{"formula": "OH-terminated amorphous InGaZnO4 (6.9 OH/nm²)", "case": "reaction O-H* + In(acac)3 → O-In(acac)2* + Hacac (first ligand exchange), periodic surface cell, 1.16 nm²", "xc": "rev-vdW-DF2//r2SCAN+rVV10", "remark": "r2SCAN+rVV10 missed its lab check on barriers; crowded by its periodic images; one patch of a glass that a learned potential made", "activation barrier (from the adsorbed state) [eV]": 0.62, "transition-state energy (relative to the separated reactants) [eV]": -0.97, "reverse barrier (from the adsorbed products) [eV]": 0.03}
{"formula": "gaseous Hf(CH2Ph)Cl3", "case": "name: (benzyl)trichlorohafnium", "xc": "B2GP-PLYP-D3(BJ)//ωB97X-D3(BJ)", "remark": "not checked against measurements", "vertical ionization energy [eV]": 8.58, "adiabatic ionization energy (the cation is rearranged) [eV]": 7.65, "vertical electron affinity [eV]": 0.53, "adiabatic electron affinity (the anion is rearranged) [eV]": 0.95, "anion vertical detachment energy (the anion is rearranged) [eV]": 1.56}
{"formula": "amorphous SiO2 with 4.1 OH per nm²", "case": "H2 adsorbed on a full inhibitor layer of trimethoxy(phenyl)silane (bound by SiPh(OMe)3 + H* → SiC8H11O2* + CH4O; 2.1 per nm²), 1.45 nm² cell, gas at 10 Pa", "xc": "transition-state theory on optB88-vdW//r2SCAN+rVV10", "remark": "r2SCAN+rVV10 missed its lab check on layers' densities and losses; one patch of a glass that a learned potential made; the slab has a lower form", "log10 of the equilibrium fractional coverage by the intact molecule, ignoring reactions (250 °C)": -7.0}
{"formula": "N occupying the oxygen site in amorphous 1:1:2 In-Ga-Zn oxide", "case": "O site with bonds to Ga (1.86, 1.88 Å) and Zn (1.99 Å) before defect formation, εF at the CBM, μ = ½E(N2) and ½E(O2)", "xc": "DFT-r2SCAN", "remark": "a learned potential made the glass; not checked against measurements, and a related check on crystals missed; one site in one model", "formation energy (charge -1) [eV]": 3.88}
{"formula": "cubic zinc-blende GaN with 16.7% of the cations substituted by Gd", "case": "stress-free, Ga40Gd8N48 SQS supercell, one configuration", "xc": "r2SCAN+rVV10", "volume per cation site [Å³]": 24.70}
{"formula": "Ga2O3 in the amorphous phase", "case": "O atom (bonded to 3 Ga at 1.82 to 1.95 Å) (the higher in coupling of 2 such), non-defective cell, melt-quench realization 2", "xc": "HSE06 on r2SCAN geometries", "remark": "such values missed their lab check; a learned potential made the glass", "quadrupole coupling C_Q of ¹⁷O [MHz]": 6.03}
{"formula": "N occupying the oxygen site in amorphous 1:1:4 In-Ga-Zn oxide", "case": "on the site of a host O formerly bound to Zn (1.94 Å), Zn (1.99 Å), Zn (2.01 Å) and Zn (2.02 Å)", "xc": "DD-PBE0", "remark": "a learned potential made the glass; not checked against measurements, and a related check on crystals missed; one site in one model; may include the glass's own relaxation; includes a lasting rearrangement of the glass", "transition level below conduction band (+1/-1) [eV]": 1.11, "transition level above valence band (+1/-1) [eV]": 2.19}
{"formula": "cubic Al (501)", "sg": "Fm-3m", "case": "stepped surface with (100) terraces, unreconstructed", "experiment": "Al (Fm-3m): mean surface energy = 1.1 J/m² (300 K, approximate)", "xc": "LDA on rescaled PBEsol geometries", "remark": "not checked against measurements", "surface energy [J/m2]": 1.2}
{"formula": "elementary step *NH2 + *O → *NH + *OH on the Si-terminated RhSi(011) surface (MnP structure, b < a < c)", "xc": "rev-vdW-DF2", "remark": "not checked against measurements", "reaction energy (each species adsorbed separately) [eV]": 0.17}
{"formula": "Si substituting for Ru at the Σ9 (221)[1-10] symmetric tilt grain boundary in CsCl-type RuAl", "case": "1.25 solute atoms per nm²", "xc": "PBEsol + Landauer transport", "remark": "the same calculation in r2SCAN missed its lab check on pure metals' clean boundaries; may not be converged", "specific resistance added to the clean boundary's [fΩ m²]": 0.251, "specific resistance [fΩ m²]": 1.07, "mean electron reflection probability [%]": 59.6, "Landauer conductance per area [×10¹⁵ S/m²]": 0.5567}
{"formula": "amorphous In-Zn-O with In:Zn = 5:1", "case": "O atom (bonded to 3 In and 1 Zn; 2.88 Å from the defect) at interstitial H (charge +1; as a hydroxyl; nearest metals Zn at 2.2 Å, In at 2.5 Å, In at 2.5 Å, Zn at 2.7 Å and In at 2.8 Å)", "xc": "DFT-r2SCAN", "remark": "such values missed their lab check; a learned potential made the glass", "quadrupole coupling C_Q of ¹⁷O [MHz]": 4.97, "field-gradient asymmetry η": 0.40}
{"formula": "amorphous In-Ga-Zn oxide (In:Ga:Zn = 2:1:1)", "case": "O atom (bonded to 2 In, 1 Ga and 1 Zn; 2.72 Å from the defect) at interstitial H (charge +1; as a hydroxyl; nearest metals Zn at 2.5 Å, In at 2.6 Å, In at 2.7 Å, In at 2.9 Å and In at 3.2 Å)", "xc": "DFT-r2SCAN", "remark": "such values missed their lab check; a learned potential made the glass", "quadrupole coupling C_Q of ¹⁷O [MHz]": -2.36, "field-gradient asymmetry η": 0.85}